La4FeNiO8 [C2/m] was studied in r2SCAN meta-GGA (remark: doubtful: it includes the strain energy of another functional's geometry), where its energy of formation equals -2.99 eV/atom.
Within r2SCAN meta-GGA, La2PdAl2 [C2/m] is found to have an energy of formation of -0.63 eV/atom.
Au4In5Sn3 [I-42m] was studied in BEEF-vdW (remark: doubtful: it includes the strain energy of another functional's geometry), where its energy of formation equals -0.12 eV/atom.
Within r2SCAN+rVV10, ordered AlSb0.375P0.625 [C2] (remark: doubtful: it includes the strain energy of another functional's geometry) is found to have an energy of formation of -0.39 eV/atom.
Within DFT-LDA, a nanosheet of Hf2TaSe6 [C2/m] (1 monolayer) (remark: doubtful: it includes the strain energy of another functional's geometry) is found to have an energy of formation of -1.07 eV/atom.
Within HSE06 hybrid DFT, MgLuScB6 [P-6m2] is found to have an energy of formation of -0.58 eV/atom.
BeZn3Te4 [I-42m] was studied in HSE06 hybrid DFT, where its energy of formation equals -0.58 eV/atom.
Within HSE06 hybrid DFT, alpha-Na2CO3 is found to have an energy of formation of -1.78 eV/atom. In the lab, Na2CO3 (C2/m) shows a formation enthalpy of -1131 kJ/mol (298 K).